Simulation summary

## pristine molybdenum (110) substrate, Mg atom (bonded to 2 C, and to 4 Mo of the surface) of intact adsorbed MgCp2, coverage 0.89 per nm²
r²SCAN ΔSCF on r²SCAN+rVV10 geometries results
remark: its lab check passed, but had no case like this; partly dissociated, with a bond stretched by over 18%; its calibration, in a metal, may not carry over
Mg 2p3/2 XPS peak position on a Fermi-referenced binding-energy scale calibrated with one measured line: 49.76 eV

## [Co(C3H6NO2)(H2O)4]⁺(aq), octahedral, quartet, ligand bound by 1 amine N and 1 carboxyl O; ligand, in any protonation state: β-alaninate
ωB97M-V/SMD//B3LYP-D4 with 12 explicit outer waters results
summed IAO partial charge of the outer waters: 0.28 e